First-principles data

Cd4MgBeSe5Te (Cm, #8) / DFT-PBEsol / bulk elastic modulus 51 GPa
BaPtZnIn (R3m, #160) / PET-OMAD-S (machine-learned potential) / bulk elastic modulus 51 GPa
Mg4Zn3HgAs4 (P1, #1) / MACE-MPA-0 (machine-learned potential) (remark: doubtful: it relaxed to a cell whose proportions differ from the given one's by over 8%) / bulk elastic modulus 46 GPa
TiPt2Cu (I4/mmm) / DFT-PBEsol / bulk elastic modulus 234 GPa
CaVNiAs2 (I-4m2, #119) / DFT-r2SCAN / bulk elastic modulus 71 GPa
Mg2Hg2S3Se (P3m1, #156) / DFT-PBEsol / bulk elastic modulus 55 GPa
CrTiSiC3 (P3m1, #156) / DFT-HSE06 / bulk elastic modulus 189 GPa
Ba2STe (R-3m, #166) / DFT-r2SCAN / bulk elastic modulus 37 GPa
HfPdNiAl (P6_3mc, #186) / DFT-PBEsol / bulk elastic modulus 168 GPa
BaSr3S4 (Cmmm, #65) / DFT-HSE06 / bulk elastic modulus 49 GPa
SbRhF6 (R-3, #148) / SevenNet-0 (machine-learned potential) / bulk elastic modulus 22 GPa
MgNi2Ga (P63/mmc) / DFT-PBEsol / bulk elastic modulus 104 GPa
ZrW2SSe5 (P3m1, #156) / rVV10 / bulk elastic modulus 43 GPa
FrCsRhF5 (Pmmm, #47) / DFT-PBEsol / bulk elastic modulus 25 GPa
Li6Br2ICl3 (P1, #1) / PET-OMat-S+D3(BJ) (machine-learned potential) / bulk elastic modulus 24 GPa
ZrPdP (P-62m, #189) / DFT-PBEsol / bulk elastic modulus 180 GPa